Simulation summary

Sc3Ag2Cu in P-3m1, no. 164 by BLYP -> density of states N(E) averaged over approximately E_F ± 0.4 eV 1.023 states/eV per atom